Simulation summary

Crystal	Space group	Method	Calculated difference between the direct and fundamental band gaps (GLLB-SC) [eV]
Sr3Si2As4	C2/c, monoclinic	GLLB-SC	0.00
CdMg2Se3	Cc, monoclinic	GLLB-SC	0.00
CdCa2TeO6	P21/c, monoclinic	GLLB-SC	0.00